Computed values

1. threefold vacancy beside Sn and Sc in HfO2 at Δμ(O) = −2 eV: r²SCAN (Freysoldt) first-electron trap depth 1.80 eV, vertical excitation energy of the first trapped electron to the conduction band edge 3.37 eV, E_B 1.29 eV
2. fourfold vacancy in ZrO2 at Δμ(O) = −2 eV: hybrid DFT (HSE06) first-electron trap depth 2.06 eV, relaxation energy for the first trapped electron 1.18 eV, vertical excitation energy of the first trapped electron to the conduction band edge 3.24 eV, U_eff 0.373 eV, E_B 0.000 eV